{"compound": "C2Mg", "space_group": "P42/mnm", "method": "r2SCAN0", "theoretical largest Eg near the Fermi energy [eV]": 4.764, "theoretical gap between the highest occupied and lowest unoccupied levels [eV]": 4.764}
{"compound": "AlGa3Se4", "space_group": "P3m1", "system": "Al-site In (site 2 of 2), x_In = 25%", "method": "HSE06+D3", "theoretical largest Eg near the Fermi energy [eV]": 1.644, "theoretical gap between the highest occupied and lowest unoccupied levels [eV]": 1.644}